r2SCAN run on W (space group Im-3m), unsupported Ø 0.61 nm nanowire with [111] axial orientation, made, temperature 300 K, axial current flow, 5 atoms in the 1D unit cell (remark: not checked against measurements; another spin state competes) finished: Sharvin conductance = 6.49 G₀, ballistic conductance per unit cross-sectional area = 1.73 ×10¹⁵ S/m², ballistic conductance per area normalized to the bulk value = 2.07, conductivity normalised by its bulk value at the same constant τ = 1.23
DD-RSH-CAM run on zinc-blende BP, Fe(B) (remark: this method missed its lab check) finished: most positive stable charge = 1 e, lower end of the stable charge-state range = -1 e
PBEsol run on monoclinic (P21/c) Hf0.5Zr0.5O2 with Si on 6.25% of the cation sites and uncompensated vacancies on 3.12% of the O sites, stress-free, one quasi-random Hf15Zr15Si2O62 cell (remark: not checked against measurements) finished: orientationally averaged static dielectric constant, clamped cell = 20.0, tr(ε∞)/3 = 5.47, smallest eigenvalue of the static εr tensor at zero strain change = 17.1, intermediate principal static κ at fixed strain = 20.5, maximum principal value of the clamped static dielectric tensor (constant strain) = 22.4
a mean-field microkinetic model on r²SCAN+rVV10//rev-vdW-DF2 (worse than guessing on published processes) run on thermal ALD of Rh on Rh(111) from [RhCl(CO)2]2, then NH3, then H2, doses: 10 Pa for 2 s then 100 Pa for 10 s then 100 Pa for 10 s, with 5 s purges (remark: this model missed its lab check; the model has no sink for the precursor's carbon, so any that stays limits growth; the slab's lower magnetic state isn't used; unlimited, CVD-like growth from an endless supply of gas) finished: net areal density of Rh atoms added per cycle at 400 °C = 23 atoms/nm²
rev-vdW-DF2//r²SCAN+rVV10 run on bare Ru(0001), reaction Mo(cht)(CO)3 → Mo(cht)(CO)2* + CO* (Mo(cht)(CO)3 = tricarbonyl(cycloheptatriene)molybdenum), 1.01 nm² cell (remark: r2SCAN+rVV10 missed its lab check on barriers; a higher saddle may lie on the way; a lower path may exist; the adsorbed molecule has a nearly broken bond) finished: surface reaction barrier starting from the adsorbed state = 0.61 eV
rev-vdW-DF2//r²SCAN+rVV10 run on bare molybdenum(110), reaction MoO2Cl2 → MoOCl2* + O* at a full inhibitor layer of 3-hexyne (bound by hexyne → C6H9* + ½ H2; 3.3 per nm²), surface cell area 1.54 nm² (remark: not checked against measurements; from a constrained structure, not a true saddle; the top may be a constrained point on the way into the layer) finished: energy of the transition state with respect to the separated reactants = 0.50 eV, change in transition-state energy on inhibition, inhibited minus uninhibited, most favourable site on each surface = 5.14 eV
HSE06 ΔSCF on r²SCAN geometries run on monoclinic HfO₂, (Si(Hf)–Sn(Hf)) defect complex, charge -2, atom: Si with 4 O at 1.63 to 1.71 Å, part of the defect (remark: such values missed their lab check; the frozen core may make Si's shifts 10 to 20% too large) finished: Si 2p core-level binding energy shift relative to substitutional Si on the Hf site in charge state 0 = -0.68 eV
r²SCAN+rVV10 run on a free-standing (101) film of 8 cation layers cut from polar orthorhombic (Pca21) ZrO2, polar axis c, with 1 × (O replaced by 2 Cl) on each face per 37 Å² cell, faces named by its polarization as cut (remark: not checked against measurements; the film left that phase as it relaxed, and what it became depends on the search) finished: cation-plane spacing d(1–2), numbered inwards from the face at the positive end of the polarisation = 1.538 Å, cation-plane spacing d(2–3), numbered inwards from the face at the positive end of the polarisation = 2.081 Å, cation-plane spacing d(3–4), numbered inwards from the face at the positive end of the polarisation = 1.604 Å, cation-plane spacing d(4–5), numbered inwards from the face at the positive end of the polarisation = 2.053 Å, cation-plane spacing d(5–6), numbered inwards from the face at the positive end of the polarisation = 1.604 Å, cation-plane spacing d(6–7), numbered inwards from the face at the positive end of the polarisation = 2.081 Å
HSE06 (relaxed in HSE06) run on interstitial oxygen in amorphous indium gallium zinc oxide (In:Ga:Zn = 2:1:3), at a site where it rests at charge 0 as a peroxide ion, with O bonded to Zn at 2.01 Å, Zn at 2.01 Å, Zn at 2.05 Å, and O bonded to Zn at 1.92 Å, In at 2.20 Å (remark: a learned potential made the glass; not checked against measurements, and a related check on crystals missed; one site in one model) finished: trap depth Ec − Et (-/0) = 0.53 eV, trap depth Ec − Et (2-/-) = 1.26 eV, trap level Et − Ev (2-/0) = 1.40 eV, trap level Et − Ev (-/0) = 1.76 eV, trap level Et − Ev (2-/-) = 1.03 eV
r2SCAN run on an O vacancy with added H near the interface of amorphous Al2O3 on bixbyite In2O3(001), 2.4 Å into the bixbyite In2O3 from interface 1 (remark: one site in one model; not checked against measurements) finished: binding energy (positive if bound) relative to interstitial H 7.3 Å into the bixbyite In2O3 (Fermi level at the CBM of bixbyite In2O3) = -0.01 eV
PBE0-D3(BJ) run on gaseous HfCl4 finished: permanent electric dipole moment = 0.00 D, HOMO energy level = -9.70 eV, calculated HOMO–LUMO gap = 7.60 eV, ZPE = 12.5 kJ/mol, S°_298 = 368 J/(mol K), strongest infrared absorption peak, harmonic wavenumber = 397 1/cm
HSE06 run on Pca2_1 Hf₀.₅Zr₀.₅O₂:(La,Sc) with 3.12% La and 3.12% Sc on the cation sublattice and 1.56% charge-compensating V_O on the O sublattice, no applied stress, one SQS realization with cell contents Hf₁₅Zr₁₅LaScO₆₃ (remark: not checked against measurements) finished: Hill average of the bulk modulus, KH = 204 GPa, GH = 105 GPa
PBEsol on rescaled r²SCAN geometries run on Ag (space group Fm-3m), unsupported Ø 0.57 nm nanowire with [100] axial orientation, made, temperature 300 K, axial current flow, 6 atoms in the 1D unit cell (remark: not checked against measurements; very sensitive to the Fermi level) finished: ballistic quantum conductance at ΔEF = -0.2 eV = 1.39 G₀, ballistic quantum conductance at ΔEF = -0.1 eV = 1.08 G₀, ballistic quantum conductance at ΔEF = +0.1 eV = 2.97 G₀, ballistic quantum conductance at ΔEF = +0.2 eV = 3.00 G₀
r²SCAN with HSE06 band edges run on anatase TiO2 (space group I41/amd), C on O's site (remark: a charge may not be stable; an unsure finite-size correction; the host's gap is unsure) finished: trap level Et − Ev (4+/6+) = 2.91 eV, trap depth Ec − Et (4+/6+) = 0.72 eV
RPBE//rev-vdW-DF2 run on layer of adsorbed CH₃O on the Al-terminated γ-TiAl(110) slab, supercell area of 1.37 nm² (remark: not checked against measurements) finished: integral formation energy per adsorbate at 0.7 nm⁻² coverage, vs. CH₄(g), H₂O(g) and H₂(g) = 0.47 eV, integral formation energy per adsorbate at 2.9 nm⁻² coverage, vs. CH₄(g), H₂O(g) and H₂(g) = 0.55 eV, integral formation energy per adsorbate at 4.4 nm⁻² coverage, vs. CH₄(g), H₂O(g) and H₂(g) = 0.53 eV, integral formation energy per adsorbate at 8.8 nm⁻² coverage, vs. CH₄(g), H₂O(g) and H₂(g) = 0.71 eV
r2SCAN run on diamond-structure Ge (Fd-3m) in which Ga replaces 1.85% of the atoms (N_Ga = 8.1×10²⁰ cm⁻³), periodic dopants in the neutral charge state, undoped r2SCAN lattice vectors, spin-orbit effects omitted, bottom of the conduction band taken at L (remark: the same calculation in HSE06 missed its lab check) finished: optical band gap widening of the undoped host with the same number of holes in the rigid-band model = 0.677 eV, rigid-band optical mass of the undoped host at the same hole density = 0.293 mₑ, unscreened intraband plasma energy ħω_p of the dopant-free host with the Fermi level rigidly shifted to the same hole density = 1.95 eV
ωB97M-V/SMD//B3LYP-D4 run on breaking of the Al-N bond in [Al(OH)₃-NH₂]⁻ (a model cluster for AlN under alkaline conditions) by HF in aqueous solution, 3 additional explicit waters, etchant concentration 1 mol/L, via initial coordination of the entering group to the metal (remark: this method missed its lab check; the change with temperature is unreliable; the metal has fewer neighbors than in many solids, so may react far more easily than its film; the metal may hold too few waters; ωB97M-V's barriers on metals are below measured ones) finished: activation free energy at 80 °C (largest rise from the reactants or any earlier minimum) = 10.7 kJ/mol, log10(k_Eyring/s⁻¹) per bond at 80 °C with 1 mol/L etchant = 11.3
HSE06 run on cubic Y₂O₃, B(O) finished: minimum B–O interatomic distance in charge state +5 = 1.48 Å, displacement of B from the lattice site in charge state +5 = 2.36 Å, minimum B–O interatomic distance in charge state +4 = 1.49 Å, displacement of B from the lattice site in charge state +4 = 2.78 Å, minimum B–O interatomic distance in charge state +3 = 1.40 Å, displacement of B from the lattice site in charge state +3 = 2.25 Å
DD-RSH-CAM run on α-Sb₂Te₃, Hᵢ (remark: an unsure finite-size correction; a lower state may be missing; spin-orbit coupling matters here, and is left out; a charge may not be stable; this method missed its lab check) finished: trap level Et − Ev (-/+) = 0.05 eV, trap depth Ec − Et (-/+) = 0.23 eV
r²SCAN+rVV10 run on Ce-doped t-ZrO₂ (P42/nmc, 6.25% Ce on cation sites), on a (001) polar-phase template at +1% epitaxial strain, in its own energetically favored orientation, one Zr₃₀Ce₂O₆₄ quasirandom configuration finished: cell volume normalized per cation site = 34.84 Å³, (σxx + σyy)/2 with z along the plane normal, tensile positive = 5.0 GPa
optB88-vdW//r²SCAN+rVV10 run on amorphous Al₂O₃ with 7.2 OH per 100 Å² of surface, reaction O-H* + MoOF4 → O-MoOF3* + HF at a full inhibitor layer of bis(dimethylamino)dimethylsilane (bound by SiMe2(NMe2)2 + H* → SiC4H12N* + C2H7N; 1.8 per nm²), surface cell area 1.11 nm² (remark: not checked against measurements; one patch of a glass that a learned potential made; the slab has a lower form) finished: E(adsorbed products) − E(separated reactants) = -1.20 eV, ΔE, separated reactants → separated products = -1.06 eV
B3LYP-D4/C-PCM run on intermediate in the aqueous cleavage of the Ge-Ge bond of Ge(GeH3)(OH)2-GeH3 (a cluster model of germanium) by HCl, 3 further explicit waters, etchant at 1 mol/L, its parts already together, direct path with no adduct; at this point: with the bond broken and a new group on the center finished: Ge–Ge distance to the leaving group = 4.211 Å, length of the new Ge-Cl bond = 2.221 Å, ∠(new ligand–central atom–leaving group) = 76 degrees
r²SCAN+rVV10 on r²SCAN geometries run on an extra Ru atom in amorphous HfAl2O5, charge +1, Fermi level at mid-gap, mean over cells' lowest sites (remark: not checked against measurements; a learned potential made the glass; the glass settled further in some cells) finished: formation energy in the Ru-rich limit (bulk Ru reference) = 3.08 eV, E_sol vs. isolated Ru atom = -3.59 eV
harmonic transition-state theory on r²SCAN+rVV10//rev-vdW-DF2 run on H atom transfer from adsorbed CHOH to the Si-terminated NbSi₂(10-12) surface, leaving COH* (remark: the same calculation in rev-vdW-DF2 missed its lab check on barriers; the surface itself rearranges) finished: log10 of the forward rate coefficient in s⁻¹ at 200 °C = 6.8, log10 of the forward rate coefficient in s⁻¹ at 300 °C = 8.0, log10 of the forward rate coefficient in s⁻¹ at 400 °C = 8.9